Computed values

Tb₂Br₃ (C2/m), compare: elements | RPBE (remark: 4f levels left out) | volume calculated with the RPBE functional 40.01 Å³/atom | formation energy computed using the RPBE functional -1.499 eV per atom
Ta3In2C2 (P-3m1), compare: mixture | RPBE | volume calculated with the RPBE functional 16.11 Å³/atom | formation energy computed using the RPBE functional -0.350 eV per atom
RbBe₂ScAl₆V₂O₁₈ (R3̄m), compare: mixture | RPBE | volume calculated with the RPBE functional 12.33 Å³/atom | formation energy computed using the RPBE functional -2.651 eV per atom
LiNiN (Pmc2₁), compare: mixture | RPBE | volume calculated with the RPBE functional 13.81 Å³/atom | formation energy computed using the RPBE functional 0.004 eV per atom | maximum atomic moment m_max at the RPBE level 0.45 Bohr magnetons
ScVFe2 (Fm-3m), compare: elements | RPBE | volume calculated with the RPBE functional 13.49 Å³/atom | formation energy computed using the RPBE functional -0.065 eV per atom | maximum atomic moment m_max at the RPBE level 0.00 Bohr magnetons
Al₁₃O₂₀ (C2/m), compare: mixture | RPBE | volume calculated with the RPBE functional 10.12 Å³/atom | formation energy computed using the RPBE functional -2.714 eV per atom | maximum atomic moment m_max at the RPBE level 0.22 Bohr magnetons
BaLaMg₄Cu₁₈ (P6̄m2), compare: mixture | RPBE | volume calculated with the RPBE functional 16.09 Å³/atom | formation energy computed using the RPBE functional -0.114 eV per atom
Sc₄V₆C₉ (Cm), compare: mixture | RPBE | volume calculated with the RPBE functional 10.88 Å³/atom | formation energy computed using the RPBE functional -0.422 eV per atom
AuInTe2 (I-42d), compare: mixture | RPBE | volume calculated with the RPBE functional 35.83 Å³/atom | formation energy computed using the RPBE functional -0.268 eV per atom
Zr₂O₃ (P4̄m2), compare: mixture | RPBE | volume calculated with the RPBE functional 11.65 Å³/atom | formation energy computed using the RPBE functional -2.866 eV per atom
Y2Hf3Te2 (I4/mmm), compare: mixture | RPBE | volume calculated with the RPBE functional 26.45 Å³/atom | formation energy computed using the RPBE functional -0.677 eV per atom